Computed values

Calculations on rhombohedral BiAlO3 (R3c, No. 161) with r2SCAN+rVV10 yield a crystal density of 8.59 g/cc, a decomposition energy (negative if stable) of 29 meV atom⁻¹ and an E_coh of 5.29 eV/atom. In experiments on it, the density is 8.201 g/cm³ (perovskite, from unit-cell volume).
Calculations on YAB (YAl3(BO3)4) (R32, No. 155) with r²SCAN yield a crystal density of 3.74 g/cc, a decomposition energy (negative if stable) of -19 meV atom⁻¹ and an E_coh of 6.77 eV/atom. Measurements on it find a density of 3.72 g/cm³ (huntite type, single crystal).